Relaxed structures from a DFT study of C on O's site next to N on O's site in Al2O3 (R-3c)

They can include metastable forms, forms that only their symmetry keeps from distorting, and reference structures, such as a clean host or a free molecule. Many lattices were held, and may come from another functional. Learned potentials proposed many of the starting structures, and made any amorphous part.

A supercell with the defect (32 Al, 1 C, 1 N and 46 O atoms, net moment 1 μB), relaxed in r2SCAN:
80
Lattice="4.7596 8.2438 0 9.5191 0 0 4.7596 -2.7479 -8.6642" pbc="T T T"
Al 11.86 4.162 -8.462
Al 14.199 -0.1 -8.432
Al 9.509 0.004 -8.425
Al 16.651 4.091 -8.412
O 12.515 -0.199 -7.656
O 12.757 2.818 -7.693
O 5.683 -1.443 -7.594
O 10.4 -1.388 -7.595
O 7.858 -0.106 -7.579
O 10.265 1.485 -7.59
O 8.06 2.729 -7.568
O 10.236 3.999 -7.588
O 15.004 4.025 -7.558
O 12.626 5.617 -7.59
O 17.37 5.571 -7.578
C 14.7 1.241 -7.139
Al 11.997 1.389 -6.817
Al 7.164 1.378 -6.666
Al 9.509 5.469 -6.736
Al 14.264 5.539 -6.742
Al 7.145 -1.386 -6.261
Al 11.907 -1.368 -6.27
Al 9.569 2.728 -6.263
Al 14.457 2.939 -6.142
N 13.722 1.276 -5.918
O 4.054 -1.515 -5.433
O 8.808 -1.481 -5.415
O 11.21 0.129 -5.403
O 8.647 1.38 -5.399
O 11.254 2.609 -5.419
O 8.843 4.218 -5.401
O 13.562 4.289 -5.388
O 11.005 5.481 -5.406
O 15.754 5.506 -5.407
O 6.53 0.068 -5.333
O 6.528 2.697 -5.323
Al 4.816 0 -4.643
Al 9.527 -0.007 -4.58
Al 11.916 4.118 -4.559
Al 7.205 4.168 -4.535
Al 11.812 1.37 -4.059
Al 9.554 5.5 -4.099
Al 14.291 5.512 -4.076
Al 7.173 1.39 -4.049
O 3.316 0.036 -3.325
O 5.499 1.268 -3.259
O 12.647 2.833 -3.293
O 7.89 5.399 -3.259
O 10.254 6.98 -3.251
O 15.015 7 -3.258
O 8.076 -0.003 -3.225
O 10.222 1.272 -3.231
O 7.884 2.874 -3.212
O 5.684 4.137 -3.24
O 10.46 4.115 -3.24
O 12.627 5.381 -3.222
Al 4.758 2.747 -2.411
Al 9.512 2.765 -2.383
Al 7.151 6.884 -2.434
Al 11.893 6.873 -2.401
Al 4.757 0.015 -1.965
Al 9.503 -0.011 -1.923
Al 7.118 4.122 -1.916
Al 11.879 4.127 -1.899
O 1.646 -0.098 -1.106
O 6.392 -0.137 -1.091
O 4.012 1.487 -1.104
O 8.766 1.46 -1.086
O 6.189 2.737 -1.1
O 10.959 2.747 -1.074
O 4.015 4.003 -1.085
O 8.766 4.007 -1.098
O 6.382 5.625 -1.125
O 13.337 6.85 -1.08
O 8.583 6.903 -1.134
O 11.122 5.568 -1.012
Al 7.09 1.343 -0.252
Al 2.373 1.387 -0.235
Al 4.756 5.484 -0.241
Al 9.417 5.509 -0.236

A supercell with the defect (32 Al, 1 C, 1 N and 46 O atoms, net moment 1 μB), relaxed in HSE06:
80
Lattice="4.7596 8.2438 0 9.5191 0 0 4.7596 -2.7479 -8.6642" pbc="T T T"
Al 11.859 4.162 -8.461
Al 14.199 -0.101 -8.431
Al 9.509 0.004 -8.423
Al 16.651 4.09 -8.41
O 12.514 -0.2 -7.655
O 12.758 2.818 -7.695
O 5.685 -1.446 -7.594
O 10.4 -1.387 -7.594
O 7.858 -0.107 -7.579
O 10.265 1.485 -7.59
O 8.06 2.728 -7.568
O 10.236 3.998 -7.588
O 15.004 4.024 -7.556
O 12.627 5.617 -7.589
O 17.369 5.571 -7.578
C 14.696 1.235 -7.131
Al 11.999 1.39 -6.819
Al 7.161 1.376 -6.669
Al 9.509 5.468 -6.738
Al 14.264 5.54 -6.743
Al 7.145 -1.387 -6.26
Al 11.907 -1.367 -6.269
Al 9.569 2.727 -6.262
Al 14.461 2.943 -6.138
N 13.733 1.275 -5.933
O 4.055 -1.514 -5.434
O 8.808 -1.482 -5.415
O 11.212 0.13 -5.402
O 8.647 1.379 -5.4
O 11.257 2.608 -5.418
O 8.845 4.218 -5.401
O 13.562 4.289 -5.387
O 11.005 5.48 -5.405
O 15.754 5.506 -5.407
O 6.532 0.066 -5.33
O 6.529 2.698 -5.322
Al 4.817 0.001 -4.645
Al 9.527 -0.007 -4.582
Al 11.916 4.117 -4.559
Al 7.206 4.169 -4.536
Al 11.809 1.37 -4.054
Al 9.555 5.501 -4.098
Al 14.291 5.511 -4.074
Al 7.174 1.39 -4.047
O 3.316 0.037 -3.326
O 5.498 1.268 -3.26
O 12.648 2.832 -3.294
O 7.89 5.4 -3.261
O 15.015 7.001 -3.258
O 8.077 -0.003 -3.223
O 10.22 1.272 -3.23
O 7.884 2.874 -3.212
O 5.684 4.136 -3.239
O 10.461 4.115 -3.239
O 12.627 5.381 -3.22
O 10.254 6.98 -3.25
Al 4.758 2.747 -2.412
Al 9.511 2.766 -2.383
Al 7.152 6.884 -2.436
Al 11.893 6.874 -2.401
Al 4.757 0.015 -1.965
Al 9.503 -0.011 -1.921
Al 7.117 4.121 -1.916
Al 11.879 4.128 -1.896
O 1.646 -0.099 -1.106
O 6.392 -0.137 -1.091
O 4.013 1.487 -1.104
O 8.767 1.46 -1.085
O 6.188 2.737 -1.1
O 10.959 2.747 -1.074
O 4.014 4.002 -1.084
O 8.765 4.007 -1.1
O 6.382 5.625 -1.126
O 13.336 6.85 -1.08
O 8.582 6.904 -1.135
O 11.12 5.569 -1.01
Al 7.09 1.342 -0.252
Al 2.374 1.387 -0.235
Al 4.756 5.484 -0.241
Al 9.414 5.509 -0.239

A supercell with the defect (32 Al, 1 C, 1 N and 46 O atoms, net moment 1 μB), relaxed in PBEsol:
80
Lattice="4.7596 8.2438 0 9.5191 0 0 4.7596 -2.7479 -8.6642" pbc="T T T"
Al 11.864 4.163 -8.459
Al 14.201 -0.095 -8.435
Al 9.509 0.005 -8.423
Al 16.654 4.092 -8.41
O 12.513 -0.197 -7.659
O 12.764 2.824 -7.672
O 5.685 -1.441 -7.596
O 10.402 -1.386 -7.595
O 7.856 -0.104 -7.579
O 10.265 1.486 -7.589
O 8.062 2.73 -7.568
O 10.237 3.999 -7.588
O 15.005 4.028 -7.56
O 12.626 5.621 -7.589
O 17.37 5.575 -7.578
C 14.69 1.239 -7.131
Al 11.992 1.384 -6.817
Al 7.151 1.38 -6.674
Al 9.51 5.47 -6.739
Al 14.264 5.541 -6.743
Al 7.145 -1.384 -6.261
Al 11.908 -1.368 -6.271
Al 9.566 2.728 -6.26
Al 14.448 2.944 -6.144
N 13.728 1.263 -5.933
O 4.053 -1.514 -5.432
O 8.808 -1.48 -5.415
O 11.213 0.132 -5.406
O 8.643 1.381 -5.399
O 11.257 2.608 -5.419
O 8.843 4.219 -5.401
O 13.557 4.295 -5.388
O 11.002 5.483 -5.408
O 15.751 5.506 -5.409
O 6.532 0.066 -5.327
O 6.523 2.695 -5.325
Al 4.817 -0.001 -4.638
Al 9.527 -0.004 -4.583
Al 11.913 4.12 -4.561
Al 7.202 4.168 -4.538
Al 11.818 1.371 -4.059
Al 9.552 5.5 -4.096
Al 14.29 5.514 -4.074
Al 7.174 1.39 -4.049
O 3.319 0.034 -3.324
O 5.497 1.266 -3.259
O 12.648 2.835 -3.294
O 7.889 5.399 -3.257
O 15.016 7.003 -3.258
O 8.078 -0.005 -3.225
O 10.222 1.271 -3.233
O 7.882 2.877 -3.215
O 5.685 4.138 -3.241
O 10.462 4.115 -3.242
O 12.627 5.38 -3.222
O 10.252 6.98 -3.248
Al 4.761 2.748 -2.414
Al 9.512 2.764 -2.388
Al 7.153 6.884 -2.434
Al 11.893 6.872 -2.401
Al 4.757 0.013 -1.958
Al 9.505 -0.012 -1.922
Al 7.119 4.123 -1.915
Al 11.882 4.126 -1.898
O 1.65 -0.098 -1.108
O 6.394 -0.14 -1.09
O 4.014 1.488 -1.103
O 8.767 1.461 -1.09
O 6.189 2.738 -1.101
O 10.958 2.748 -1.075
O 4.018 4.001 -1.085
O 8.768 4.006 -1.1
O 6.386 5.627 -1.122
O 8.585 6.898 -1.126
O 13.338 6.85 -1.08
O 11.126 5.568 -1.01
Al 7.092 1.343 -0.257
Al 2.374 1.388 -0.237
Al 4.757 5.485 -0.241
Al 9.426 5.497 -0.222

A supercell with the defect (32 Al, 1 C, 1 N and 46 O atoms, net moment 1 μB), relaxed in RPBE:
80
Lattice="4.7596 8.2438 0 9.5191 0 0 4.7596 -2.7479 -8.6642" pbc="T T T"
Al 11.864 4.163 -8.46
Al 14.201 -0.093 -8.433
Al 9.509 0.005 -8.424
Al 16.653 4.092 -8.41
O 12.514 -0.194 -7.659
O 12.762 2.825 -7.67
O 5.681 -1.44 -7.595
O 10.398 -1.386 -7.596
O 7.856 -0.099 -7.581
O 10.267 1.482 -7.59
O 8.057 2.728 -7.568
O 10.239 4.002 -7.588
O 15.007 4.029 -7.56
O 12.628 5.617 -7.59
O 17.372 5.571 -7.579
C 14.693 1.241 -7.136
Al 11.993 1.385 -6.816
Al 7.148 1.382 -6.675
Al 9.509 5.47 -6.738
Al 14.264 5.54 -6.743
Al 7.145 -1.384 -6.262
Al 11.907 -1.368 -6.271
Al 9.566 2.728 -6.261
Al 14.444 2.94 -6.143
N 13.72 1.268 -5.919
O 4.05 -1.511 -5.432
O 8.806 -1.477 -5.415
O 11.21 0.128 -5.407
O 8.646 1.381 -5.4
O 11.253 2.612 -5.421
O 8.841 4.215 -5.401
O 13.554 4.29 -5.388
O 11.005 5.482 -5.409
O 15.755 5.506 -5.409
O 6.528 0.063 -5.329
O 6.521 2.698 -5.326
Al 4.814 0 -4.639
Al 9.528 -0.003 -4.583
Al 11.912 4.119 -4.561
Al 7.202 4.169 -4.538
Al 11.821 1.37 -4.065
Al 9.552 5.5 -4.097
Al 14.289 5.514 -4.074
Al 7.174 1.39 -4.05
O 3.316 0.034 -3.325
O 5.499 1.27 -3.262
O 12.652 2.83 -3.297
O 7.892 5.402 -3.257
O 15.019 6.999 -3.258
O 8.075 -0.004 -3.225
O 10.227 1.275 -3.234
O 7.885 2.873 -3.214
O 5.681 4.138 -3.241
O 10.458 4.115 -3.241
O 12.628 5.383 -3.221
O 10.255 6.976 -3.248
Al 4.761 2.748 -2.415
Al 9.513 2.764 -2.387
Al 7.155 6.885 -2.435
Al 11.893 6.872 -2.402
Al 4.758 0.013 -1.959
Al 9.506 -0.012 -1.922
Al 7.12 4.123 -1.914
Al 11.882 4.127 -1.898
O 1.649 -0.094 -1.108
O 6.391 -0.137 -1.09
O 4.012 1.485 -1.104
O 8.766 1.458 -1.089
O 6.193 2.737 -1.103
O 10.962 2.751 -1.072
O 4.016 4.005 -1.086
O 8.767 4.009 -1.096
O 6.384 5.623 -1.121
O 13.342 6.85 -1.08
O 8.59 6.898 -1.126
O 11.123 5.562 -1.007
Al 7.092 1.342 -0.258
Al 2.374 1.389 -0.238
Al 4.758 5.484 -0.242
Al 9.426 5.498 -0.221
